* Ba2 Co2 Hf2 Mg3 [P2/m]: GGA-PBE average distance between Hf and its 2 nearest neighbours 2.483 Å